Simulation summary

We ran r²SCAN+rVV10 on the reaction Al-O + H2O → Al-OH + H-O of one molecule with one Al-O bond in amorphous Al2O3 (at one 1.83 Å bond picked for a low transition state and for a low product, with the attacked Al bonded to 5 O, and the leaving O to 3 Al at angles of 118° and 148° to the bond, at the transition state) (remark: a learned potential made the glass; other bonds change too) and found that its Bader charge of the attacked Al is 2.52 e, its Bader charge of the leaving O is -1.63 e, its Bader charge of the molecule's O is -1.40 e and its Bader charge of the transferred H is 0.69 e.